Computed values

According to r2SCAN, Mo4W2NbTa (P2/m) (remark: doubtful) has an energy of mixing ΔE_mix (reference states: TaNb3Mo4 and TaW3Mo4, both in space group P2/m) of -18.37 meV per atom.